First-principles data

amorphous SiO2 with 4.1 OH per nm², reaction [C4H10O2Si]H* + HfCp(NMe2)3 → [C4H10O2Si]Hf(C5H5)(NMe2)2* + HNMe2 (HfCp(NMe2)3 = (cyclopentadienyl)tris(dimethylamido)hafnium) at a full inhibitor layer of butyltrihydroxysilane (bound by Si(nBu)(OH)3 + H* → SiC4H11O2* + H2O; 2.8 per nm²), 1.45 nm² cell, gas at 10 Pa by transition-state theory on ωB97M-V//r2SCAN+rVV10 (remark: not checked against measurements; from a constrained structure, not a true saddle; one patch of a glass that a learned potential made; the slab has a lower form; the true top may be higher; with estimated vibrations) → Arrhenius activation energy of the reaction from the adsorbed state (250 °C) 0.62 eV, log10 of the rate constant of the reaction from the adsorbed state in s⁻¹ (250 °C) 4.3, log10 of the reverse rate constant in s⁻¹ (250 °C) -0.9, log10 of the reaction probability per collision (250 °C) -5.0
amorphous Si3N4 surface with 4.3 NH2 nm⁻² and 4.3 NH nm⁻², reaction B2H6 → B2H6* (in which its B-H bond parts), 1.16 nm² cell, gas at 10 Pa by transition-state theory on optB88-vdW//r2SCAN+rVV10 (remark: r2SCAN+rVV10 missed its lab check on sticking probabilities; its edge-sharing tetrahedra may be unusually reactive; one patch of a glass that a learned potential made; the slab has a lower form) → Arrhenius activation energy of the reaction from the adsorbed state (250 °C) 0.10 eV, log10 of the rate constant of the reaction from the adsorbed state in s⁻¹ (250 °C) 10.6, log10 of the forward rate per site in s⁻¹, ignoring the reverse reaction (250 °C) 3.9